{"compound": "Rb3Tl3PtO8", "space_group": "R-3m", "method": "r2SCAN", "occupation n_5d per Pt atom": 7.6, "occupied Pt 5d band center relative to the valence band maximum [eV]": -3.41, "occupation n_2p per O atom": 5.0, "occupied O 2p band center relative to the valence band maximum [eV]": -2.49}
{"compound": "Ba₆Rh₂IBr₃", "space_group": "C2/m", "method": "r2SCAN+rVV10", "occupation n_5p per Ba atom": 5.9, "normalized first moment of the occupied Ba 5p projected density of states about EF [eV]": -14.49, "occupation n_4d per Rh atom": 9.1, "normalized first moment of the occupied Rh 4d projected density of states about EF [eV]": -2.06, "occupation n_5p per I atom": 5.7, "normalized first moment of the occupied I 5p projected density of states about EF [eV]": -5.47}
{"compound": "Cd3(C4O4)2(OH)2", "space_group": "C2/m", "method": "r2SCAN+rVV10", "occupation n_4d per Cd atom": 9.9, "occupied Cd 4d band center relative to the valence band maximum [eV]": -7.26, "occupation n_1s per H atom": 0.3, "occupied H 1s band center relative to the valence band maximum [eV]": -6.75, "occupation n_2p per C atom": 2.2, "occupied C 2p band center relative to the valence band maximum [eV]": -6.24}
{"compound": "Sr2RhTaO6", "space_group": "I4/m", "method": "r2SCAN", "occupation n_4d per Rh atom": 7.2, "occupied Rh 4d band center relative to the valence band maximum [eV]": -2.63, "occupation n_5d per Ta atom": 2.5, "occupied Ta 5d band center relative to the valence band maximum [eV]": -5.18, "occupation n_2p per O atom": 5.1, "occupied O 2p band center relative to the valence band maximum [eV]": -3.84}